GaBAl10N12 in P1 | PBE0 (remark: doubtful: it includes the strain energy of another functional's geometry) | ΔH_mix relative to GaAl5N6 (Cm) and BAl5N6 (Cm): 12.42 meV/atom